Computed values

Compound & System & Functional & Remark & Core-level Al 2p3/2 binding-energy shift (relative to the substrate's own line) [eV] \\
\hline
AlN(10$\bar{1}$0) with coadsorbed NH$_2$ and H, one on each first-layer Al and N atom, respectively & Al atom (in CH6AlN2; bonded to N and C, and to 2 N of the surface) of the adsorbed product of the step N-AlMe2* + N2H4 → N-AlMe(NHNH2)* + CH4 (earlier: AlMe3 monomer binds at N-H and loses Me as CH4), adsorbed at a surface density of 1.08 × 10¹⁴ per cm² & HSE06 ΔSCF on r²SCAN+rVV10 geometries & its lab check passed, but had no case like this; the product may have lower forms & -0.13 \\
clean α-Al$_2$O$_3$(1$\bar{1}$02) slab & surface Al atom (bonded to 5 O, and to O of the adsorbate; 0.1 Å below the adsorbate-free surface's top heavy atom; one of 2 alike) beside intact adsorbed acetic acid, adsorbed at a surface density of 0.82 × 10¹⁴ per cm² & PBEsol ΔSCF on r²SCAN+rVV10 geometries & at best metastable, as a reacted form is lower & 0.01 \\